{"formula": "an intermediate of the gas-phase ligand exchange Cu(P(CH3)3)Cp + AlH3 → CuH(P(CH3)3) + AlH2Cp", "case": "singlet, with both the old and the new bonds", "xc": "ωB97X-D3(BJ)", "scissile Cu–C bond distance [Å]": 2.22, "MBO of the Cu–C bond that breaks in the reaction": 0.64, "scissile Al–H bond distance [Å]": 1.69, "MBO of the Al–H bond that breaks in the reaction": 0.59, "d(Cu–H) for the bond formed by the reaction [Å]": 1.66, "Mayer bond order of the Cu–H bond formed in the reaction": 0.42}